Computed values

[r2SCAN+U] Cu2NiTiO4 (C2/c): B_0 = 157 GPa
[r²SCAN] tetragonal SrW4C4 (#87): B_0 = 213 GPa
[r2SCAN+rVV10] triclinic (NO)(AsF6) (#1): B_0 = 23 GPa
[r2SCAN+rVV10] hexagonal BaCu (#194): B_0 = 18 GPa
[r²SCAN] tetragonal KSr2V4Si2N11 (#100): B_0 = 100 GPa
[r²SCAN] YSb3Se6 (P21/c): B_0 = 19 GPa
[r²SCAN] Heusler Co2MnSi (#225): B_0 = 238 GPa
[r2SCAN+rVV10] BiScTe3 (Pnma): B_0 = 31 GPa
[r²SCAN] hexagonal Tm2PdSi3 (#191): B_0 = 114 GPa
[r²SCAN] rhombohedral Ti3B4N (#166): B_0 = 266 GPa
[r2SCAN+U] tetragonal Pb2MnO4 (#114): B_0 = 60 GPa
[r2SCAN+rVV10] orthorhombic MgZnAs2 (#29): B_0 = 62 GPa
[r²SCAN] orthorhombic YTa6O12 (#44): B_0 = 202 GPa
[r²SCAN] K2TlZn6Sc3O12 (C2/m): B_0 = 124 GPa
[r²SCAN] tetragonal Nb2CuZn5 (#123): B_0 = 140 GPa
[r²SCAN] triclinic Bi6RuO12 (#2): B_0 = 81 GPa
[r2SCAN+rVV10] tetragonal AgCuZnAlSe4 (#82): B_0 = 67 GPa
[r²SCAN] Ga2SbP (I-42d): B_0 = 68 GPa
[r²SCAN] monoclinic Li2ZnNi2TiO6 (#12): B_0 = 163 GPa
[r²SCAN] orthorhombic YTaIr2Sb2 (#31): B_0 = 144 GPa
[GGA-PBEsol] hexagonal BaNb6S8 (#174): B_0 = 120 GPa
[r²SCAN] rock-salt HfN (Fm-3m): B_0 = 284 GPa [expt.: bulk modulus 306 GPa (rock salt)]
[r²SCAN] Ca2NiPdO6 (C2/m): B_0 = 168 GPa
[r2SCAN+rVV10] monoclinic LaCuTeSe (#14): B_0 = 62 GPa
[r²SCAN] body-centered tetragonal ZnO: B_0 = 138 GPa [expt.: ZnO (wurtzite, P63mc): bulk modulus 142.4 GPa]
[r²SCAN] Sc5N4H (I4/m): B_0 = 171 GPa
[r2SCAN+rVV10] tsumoite (BiTe): B_0 = 32 GPa
[r²SCAN] tetragonal Rb2ZnAlAs2Br (#119): B_0 = 29 GPa
[r2SCAN+rVV10] orthorhombic YTc4Si2 (#65): B_0 = 181 GPa
[r²SCAN] orthorhombic GaAlN2 (#33): B_0 = 204 GPa
[r²SCAN] tetragonal Tl2CdGeTe4 (#121): B_0 = 23 GPa
[r2SCAN+U] Ca3WO6 (Pc): B_0 = 123 GPa